Calculations on Te-site Sb in 2H-MoTe₂ with DD-RSH-CAM yield a nearest-neighbour Sb–Mo distance, charge state 0 of 2.72 Å and an off-center distance of the Sb dopant, charge state 0 of 0.07 Å.